* non-crystalline Ga-Zn oxide of metal composition Ga:Zn = 1:1, Zn atom (with a share of the trapped electrons; neighbours O at 1.85 and 2.36 Å; nearest metal Ga at 2.39 Å; 1.89 Å from the defect) at an O vacancy (charge 0; the missing O was bonded to 2 Ga and 1 Zn; nearest metals Ga at 1.7 Å, Zn at 1.9 Å, Ga at 2.9 Å, Ga at 3.0 Å and Ga at 3.6 Å): DFT (r2SCAN) (remark: a learned potential made the glass; includes a lasting rearrangement of the glass) Δn_s in the atomic sphere relative to the same atom without the defect 0.16
* amorphous In-Ga-Zn oxide (In:Ga:Zn = 1:1:4), Zn atom (with a share of the trapped electrons; neighbours O at 2.04, 2.05 and 2.11 Å; nearest metal Zn at 2.58 Å; 1.67 Å from the defect) at an O vacancy (charge 0; the missing O was bonded to 3 Zn; nearest metals Zn at 1.6 Å, Zn at 1.7 Å, Zn at 2.1 Å, Zn at 3.0 Å and Zn at 3.0 Å): DFT (r2SCAN) (remark: a learned potential made the glass) Δn_s in the atomic sphere relative to the same atom without the defect 0.06
* non-crystalline Ga-Zn oxide of metal composition Ga:Zn = 2:1, Ga atom (with a share of the trapped electrons; neighbours O at 1.84, 1.85 and 1.95 Å; nearest metal Ga at 2.43 Å; 1.62 Å from the defect) at an O vacancy (charge 0; the missing O was bonded to 2 Ga and 2 Zn; nearest metals Ga at 1.6 Å, Ga at 1.8 Å, Zn at 2.5 Å, Zn at 2.6 Å and Zn at 2.8 Å): DFT (r2SCAN) (remark: a learned potential made the glass) Δn_s in the atomic sphere relative to the same atom without the defect 0.07
* non-crystalline In-Ga oxide of metal composition In:Ga = 3:1, Ga atom (with a share of the trapped electrons; neighbours O at 1.90, 1.91 and 1.98 Å; nearest metal Ga at 2.70 Å; 3.89 Å from the defect) at interstitial H (charge -1; as a hydroxyl; nearest metals In at 2.6 Å, In at 2.6 Å, In at 2.7 Å, In at 2.7 Å and In at 3.1 Å): DFT (r2SCAN) (remark: a learned potential made the glass; metals trap two of the electrons, and in HSE06 such forms are almost never as stable as charge +1; includes a lasting rearrangement of the glass) Δn_s in the atomic sphere relative to the same atom without the defect 0.12
* non-crystalline In-Ga oxide of metal composition In:Ga = 2:1, In atom (with a share of the trapped electrons; neighbours O at 2.17, 2.21, 2.26, 2.32 and 2.36 Å; nearest metal In at 2.87 Å; 2.81 Å from the defect) at interstitial H (charge -1; as a hydroxyl; nearest metals Ga at 2.4 Å, In at 2.5 Å, In at 2.7 Å, In at 2.7 Å and In at 2.8 Å): DFT (r2SCAN) (remark: a learned potential made the glass; metals trap two of the electrons, and in HSE06 such forms are almost never as stable as charge +1) Δn_s in the atomic sphere relative to the same atom without the defect 0.09
* non-crystalline In-Ga oxide of metal composition In:Ga = 1:1, In atom (with a share of the trapped electrons; neighbours O at 2.21, 2.21, 2.24 and 2.50 Å; H at 2.03 Å; nearest metal Ga at 2.71 Å; 1.71 Å from the defect) at an O vacancy with one H 2.1 Å away (charge -1; as H on metal; the missing O was bonded to 1 In and 2 Ga; the metals nearest to the vacant site are Ga at 1.4 Å, In at 1.7 Å, Ga at 2.5 Å, Ga at 3.4 Å and Ga at 3.4 Å): DFT (r2SCAN) (remark: a learned potential made the glass; the structure isn't a minimum in HSE06; metals trap two of the electrons, and in HSE06 such forms are almost never as stable as charge +1) Δn_s in the atomic sphere relative to the same atom without the defect 0.09
* amorphous Ga-Zn oxide (Ga:Zn = 1:2), Ga atom (with a share of the trapped electrons; neighbours O at 1.83, 1.90 and 1.91 Å; nearest metal Ga at 2.48 Å; 1.43 Å from the defect) at an O vacancy (charge 0; the missing O was bonded to 3 Ga; nearest metals Ga at 1.4 Å, Ga at 1.7 Å, Ga at 2.4 Å, Zn at 3.4 Å and Zn at 3.7 Å): DFT (r2SCAN) (remark: a learned potential made the glass; includes a lasting rearrangement of the glass) Δn_s in the atomic sphere relative to the same atom without the defect 0.08
* amorphous Ga-Zn oxide (Ga:Zn = 5:1), Ga atom (with a share of the trapped electrons; neighbours O at 1.85, 1.87 and 1.89 Å; nearest metal Ga at 2.39 Å; 3.36 Å from the defect) at interstitial H (charge -1; as a hydroxyl; nearest metals Ga at 2.3 Å, Ga at 2.5 Å, Ga at 2.6 Å, Zn at 2.7 Å and Ga at 2.9 Å): DFT (r2SCAN) (remark: a learned potential made the glass; metals trap two of the electrons) Δn_s in the atomic sphere relative to the same atom without the defect 0.08
* non-crystalline In-Zn oxide of metal composition In:Zn = 5:1, In atom (with a share of the trapped electrons; neighbours O at 2.02, 2.16 and 2.29 Å; nearest metal In at 2.89 Å; 2.79 Å from the defect) at interstitial H (charge -1; as a hydroxyl; nearest metals Zn at 2.6 Å, In at 2.6 Å, In at 2.7 Å, In at 2.8 Å and In at 2.8 Å): DFT (r2SCAN) (remark: a learned potential made the glass; it may ionize in a larger cell; metals trap two of the electrons, and in HSE06 such forms are almost never as stable as charge +1; includes a lasting rearrangement of the glass) Δn_s in the atomic sphere relative to the same atom without the defect 0.18
* amorphous In2O3, In atom (with a share of the trapped electrons; neighbours O at 2.15, 2.15, 2.18, 2.21 and 2.45 Å; nearest metal In at 2.86 Å; 2.67 Å from the defect) at interstitial H (charge -1; as a hydroxyl; nearest metals In at 2.4 Å, In at 2.5 Å, In at 2.7 Å, In at 2.9 Å and In at 2.9 Å): DFT (r2SCAN) (remark: a learned potential made the glass; it may ionize in a larger cell; metals trap two of the electrons, and in HSE06 such forms are almost never as stable as charge +1; includes a lasting rearrangement of the glass) Δn_s in the atomic sphere relative to the same atom without the defect 0.05
* Ga2O3 (amorphous), Ga atom (with a share of the trapped electrons; neighbours O at 1.90, 1.94 and 1.96 Å; nearest metal Ga at 2.45 Å; 2.54 Å from the defect) at interstitial H (charge -1; as a hydroxyl; nearest metals Ga at 2.4 Å, Ga at 2.5 Å, Ga at 2.7 Å, Ga at 2.9 Å and Ga at 3.2 Å): DFT (r2SCAN) (remark: a learned potential made the glass; metals trap two of the electrons; includes a lasting rearrangement of the glass) Δn_s in the atomic sphere relative to the same atom without the defect 0.10
* InGaZnO4 (amorphous), Ga atom (with a share of the trapped electrons; neighbours O at 1.85, 1.87 and 1.91 Å; nearest metal In at 2.68 Å; 3.06 Å from the defect) at an O vacancy holding one H (charge -1; as H on metal; the missing O was bonded to 1 In, 2 Ga and 1 Zn; nearest metals Zn at 1.9 Å, Ga at 1.9 Å, In at 2.5 Å, Ga at 2.9 Å and Ga at 3.1 Å): DFT (r2SCAN) (remark: a learned potential made the glass; it may ionize in a larger cell; metals trap two of the electrons, and in HSE06 such forms are almost never as stable as charge +1; includes a lasting rearrangement of the glass) Δn_s in the atomic sphere relative to the same atom without the defect 0.08